First-principles data

[r2SCAN+rVV10] cubic CaF2(111)/rhombohedral TeO3(0001), lattice match 2: work of separation = 0.327 J/m², shortest distance across = 2.29 Å, interface dipole = -0.156 eV
[r2SCAN+rVV10] cubic MgS(100)/4H SiC(11-20): work of separation = 2.06 J/m², shortest distance across = 2.15 Å, interface dipole = -2.07 eV
[DFT (r2SCAN)] TiTa2GeC2 [P63mc]: formation energy = -0.72 eV per atom
[r2SCAN+rVV10] MgBe2N2 [P-3m1], partner: Ag(111): work of adhesion to Ag(111) by r2SCAN+rVV10 = 1.09 J/m², wetting ratio with Ag(111) by r2SCAN+rVV10 = 0.46, energy of the interface with Ag(111) by r2SCAN+rVV10 = 1.75 J/m²
[r2SCAN+rVV10] trigonal ZrS2(0001)/cubic ZrO2(111): work of separation = 0.442 J/m², shortest distance across = 3.27 Å, interface dipole = -0.611 eV
[r2SCAN+rVV10] hexagonal ThIr5(11-21)/cubic BAs(110) (remark: this method failed a lab check: work of separation): work of separation = 3.11 J/m²
[DFT (r2SCAN)] La3Ti4O12 [R-3c]: density = 5.62 g/cm³, energy above competing phases = 24 meV/atom, cohesive energy = 6.96 eV/atom, states at Fermi level = 0.23 per eV per atom
[r2SCAN+rVV10] cubic CoGa(110)/cubic NaCl(100): shortest distance across = 2.56 Å, interface dipole = 1.34 eV
[DFT (r2SCAN)] Hf9HgSn2 [P42/mmc]: magnetic moment = 0.00 μB per atom
[HSE06+SOC] In0.25Ga0.75As0.6875Sb0.3125/In0.125Al0.625Ga0.25As0.3125Sb0.6875 on InP(001): electron barrier from the first layer into the second = 0.727 eV, hole barrier from the first layer into the second = -0.0486 eV, computed first layer's gap = 0.550 eV, computed second layer's gap = 1.23 eV
[r2SCAN with hybrid band edges] a-Al0.9In0.1O0.91N0.39–4H-SiC interface (remark: a learned potential made the glass; this method failed a lab check: barrier for electrons): electron barrier = -0.302 eV
[r2SCAN+rVV10] Fm-3m NaF(100) on Pbam Ca2SnO4(101): work of separation = 0.619 J/m², shortest distance across = 2.26 Å, interface dipole = -0.756 eV